Computed values

aqueous cleavage of the Si-O bond of Si(OH)3-OGe(OH)3 (a cluster model of SiGe's oxide) by HF2⁻ with NH4⁺, with 3 extra water molecules treated explicitly, 1 mol L⁻¹ preassembled etchant, via an associative pathway by ωB97M-V/SMD//B3LYP-D4 (remark: this method missed its lab check) -> ΔG‡(25 °C, largest rise from reactants or any earlier minimum) 43.1 kJ/mol, log₁₀(k_TST/s⁻¹) per bond (25 °C, [preassociated etchant] = 1 M) 5.2
the aqueous cleavage of the Si-As bond of SiH2(OH)-AsH2 (a cluster model of arsenic-doped silicon) by HF2⁻ with NH4⁺, 3 further explicit waters, etchant at 1 mol/L, its parts already together, an alternative to the lowest path found, associative path by ωB97M-V/C-PCM//B3LYP-D4 (remark: this method missed its lab check) -> ΔG‡(25 °C, largest rise from reactants or any earlier minimum) 64.2 kJ/mol
aqueous cleavage of the Ti-N bond of Ti(OOH)(OH)2-NHTi(OH)3 (a cluster model of titanium nitride in peroxide) by HCl, with 3 extra waters treated explicitly, 1 mol L⁻¹ preassembled etchant, metal first coordinates the incoming group by ωB97M-V/C-PCM//B3LYP-D4 (remark: this method missed its lab check; rough, as its top isn't a saddle; the metal has fewer neighbors than in many solids, so may react far more easily than its film; the metal may hold too few waters; ωB97M-V's barriers on metals are below measured ones; forms with a further bridge, which can be much lower, were left out) -> ΔG‡(25 °C, largest rise from reactants or any earlier minimum) 65.1 kJ/mol, log₁₀(k_TST/s⁻¹) per bond (25 °C, [preassociated etchant] = 1 M) 1.4
Si–Si bond breaking by HF attack on Si(OH)3-SiH(SiH3)2 in water (cluster model for Si), 3 additional explicit water molecules, 1 M etchant, associative mechanism by r2SCAN-D4/SMD//B3LYP-D4 (remark: this method missed its lab check) -> ΔG‡(25 °C, largest rise from reactants or any earlier minimum) 57.3 kJ/mol, log10 k (Eyring, per bond, k in s⁻¹, 25 °C, 1 M etchant) 2.8
aqueous reaction Si(CH3)(OH)2-OSiH3 + H2O (Si–O cleavage, low-k organosilicate cluster model), no further explicit waters, etchant at 1 mol/L, an alternative to the lowest path found, direct path with no adduct by ωB97M-V/SMD//B3LYP-D4 (remark: this method missed its lab check) -> ΔG‡(25 °C, largest rise from reactants or any earlier minimum) 150.8 kJ/mol
aqueous cleavage of the Si-O bond of Si(OH)3-OPO(OH)2 (a cluster model of phosphosilicate glass) by HF with H3PO4, with 3 extra water molecules treated explicitly, 1 mol L⁻¹ preassembled etchant, via an associative pathway by LC-ωPBE-D3(BJ)/SMD//B3LYP-D4 (remark: this method missed its lab check) -> ΔG‡(25 °C, largest rise from reactants or any earlier minimum) 42.9 kJ/mol, log₁₀(k_TST/s⁻¹) per bond (25 °C, [preassociated etchant] = 1 M) 5.3
Si–Ge bond oxidation by aqueous H2O2/NH3 in the Si(GeH3)3-GeH3 cluster model of SiGe, extra explicit H2O: 3, etchant: 1 M and preassociated, oxidation: multistep by LC-ωPBE-D3(BJ)/SMD//B3LYP-D4 (remark: this method missed its lab check; ωB97M-V's barriers for Ge and SiGe are far above those from measured etch rates) -> ΔG‡(25 °C, largest rise from reactants or any earlier minimum) 125.6 kJ/mol, log₁₀(k_TST/s⁻¹) per bond (25 °C, [preassociated etchant] = 1 M) -9.2
breaking of the Si-N bond in a cluster model of SiCN, Si(OH)3-N(CH3)SiH3, on reaction with OH⁻ in the aqueous phase, 3 additional explicit water molecules, 1 M etchant, associative mechanism by ωB97M-V/C-PCM//B3LYP-D4 (remark: this method missed its lab check; ωB97M-V's Si-N barriers are far below those from measured etch rates) -> ΔG‡(25 °C, largest rise from reactants or any earlier minimum) 60.8 kJ/mol, log10 k (Eyring, per bond, k in s⁻¹, 25 °C, 1 M etchant) 2.1
Sn–N bond cleavage in SnF3-NHSn(OH)3 (a cluster model of an oxidized tin nitride surface) by OH⁻ in aqueous solution, extra explicit H2O: 3, etchant: 1 mol/L, reaction type: hydrolysis by ωB97M-V/SMD//B3LYP-D4 (remark: this method missed its lab check; rough, as its top isn't a saddle; the metal has fewer neighbors than in many solids, so may react far more easily than its film; the metal may hold too few waters; ωB97M-V's barriers on metals are below measured ones; forms with a further bridge, which can be much lower, were left out) -> ΔG‡(25 °C, largest rise from reactants or any earlier minimum) 91.6 kJ/mol, log10 k (Eyring, per bond, k in s⁻¹, 25 °C, 1 M etchant) -3.3
the aqueous cleavage of the Al-N bond of AlF2(H2O)-NHAl(OH)2(H2O) (a cluster model of AlN) by H3PO4, 3 further explicit waters, etchant at 1 mol/L, a path on which the metal first binds the new group by r2SCAN-D4/SMD//B3LYP-D4 (remark: this method missed its lab check; rough, as its top isn't a saddle; the metal has fewer neighbors than in many solids, so may react far more easily than its film; the metal may hold too few waters; ωB97M-V's barriers on metals are below measured ones; forms with a further bridge, which can be much lower, were left out) -> ΔG‡(25 °C, largest rise from reactants or any earlier minimum) 55.6 kJ/mol, log10 k (Eyring, per bond, k in s⁻¹, 25 °C, 1 M etchant) 3.0
F⁻ attack on the germanium model cluster GeH2(GeH3)-GeH3 with Ge–Ge bond rupture in aqueous solution, 1 further explicit water, etchant at 1 mol/L, an alternative to the lowest path found, direct path with no adduct by PBE0-D3(BJ)/SMD//B3LYP-D4 (remark: this method missed its lab check; rough, as a constrained structure stands in for a saddle; with so few waters the barrier may be far off; ωB97M-V's barriers for Ge and SiGe are far above those from measured etch rates) -> ΔG‡(25 °C, largest rise from reactants or any earlier minimum) 127.2 kJ/mol
the aqueous oxidation of the Si-Si bond of Si(BH3⁻)(SiH3)(OH)-SiH3 (a cluster model of silicon with boron) by H2O2, 3 further explicit waters, etchant at 1 mol/L, an alternative to the lowest path found, multistep oxidation by ωB97M-V/SMD//B3LYP-D4 (remark: this method missed its lab check) -> ΔG‡(25 °C, largest rise from reactants or any earlier minimum) 131.1 kJ/mol